Bi2SbS3 (space group P3m1) | DFT-LDA | heat of formation: -0.30 eV per atom
Na3AlCSe (space group Ima2), (001) in-plane biaxial strain of -2% | DFT (PBEsol) (remark: doubtful) | harmonic average of the effective mass of holes over crystal directions: 1.629 m_0